Computed values

| compound | symmetry | functional | remark | B<sub>0</sub> [GPa] |
|---|---|---|---|---|
| Fe3CoNi4B4 | Amm2 | PET-OMat-S (machine-learned potential) | - | 234 |
| Si3GeN4O2 | P1 | DFT-PBE | - | 117 |
| In<sub>6</sub>GaB<sub>2</sub>Al<sub>3</sub>Sb<sub>12</sub> | P1 | MACE-MPA-0 (machine-learned potential) | - | 47 |
| Pb3S2Se | P-3m1 | DFT-PBE | - | 51 |
| Ga<sub>2</sub>In<sub>3</sub>AlN<sub>6</sub> | P1 | GFN1-xTB (tight binding) | - | 87 |
| Bi<sub>4</sub>Pt<sub>4</sub>ScY<sub>3</sub> | P-43m | DFT-PBEsol | - | 102 |
| Al6As5P | Cm | GFN1-xTB (tight binding) | - | 68 |
| TaVC<sub>2</sub> | P4/mmm | PET-OMAD-S (machine-learned potential) | - | 298 |
| TiHfBN | R3m | PET-OMat-S (machine-learned potential) | - | 209 |
| B6P5As | Cm | PET-MAD-S 1.6+D3(BJ) (machine-learned potential) | - | 168 |
| Co2Ag2Al3 | Cm | EAM (force field) | doubtful: it relaxed to a cell whose proportions differ from the given one's by over 8% | 127 |
| GaZn<sub>3</sub>Ag<sub>8</sub>Li<sub>4</sub> | Pm-3m | SevenNet-0 (machine-learned potential) | - | 69 |